Calculated properties

| Compound | Case | Functional | Remark | Result |
|---|---|---|---|---|
| amorphous InGaZnO4 of low density (4.75 g/cm³) | Ga atom (with a share of the trapped electrons; neighbours O at 1.85, 1.88 and 2.02 Å; nearest metal In at 2.88 Å; 1.4 Å from the defect) at an O vacancy (charge 0; the missing O was bonded to 2 In and 1 Ga; nearest metals Ga at 1.4 Å, In at 1.7 Å, In at 2.3 Å, Ga at 3.3 Å and Zn at 3.8 Å) | LAK on r2SCAN geometries | such values missed their lab check; a learned potential made the glass | gallium-71 quadrupolar coupling C_Q 26.0 MHz; asymmetry parameter of the nuclear quadrupole interaction 0.40 |
| Ga2O3 in the amorphous phase | Ga atom (bonded to 4 O at 1.83 to 1.87 Å) (the highest in coupling of 3 such), no defects, quench #4 | HSE06 on r2SCAN geometries | such values missed their lab check; a learned potential made the glass | gallium-71 quadrupolar coupling C_Q 31.9 MHz |
| amorphous In-Ga-Zn-O (In:Ga:Zn = 1:3:2) | Ga atom (bonded to 4 O; 3.38 Å from the defect) at interstitial H (charge +1; as a hydroxyl; nearest metals Ga at 2.4 Å, Zn at 2.5 Å, Ga at 2.9 Å, In at 3.0 Å and In at 3.0 Å) | DFT-r2SCAN | such values missed their lab check; a learned potential made the glass | gallium-71 quadrupolar coupling C_Q -12.7 MHz; asymmetry parameter of the nuclear quadrupole interaction 0.80 |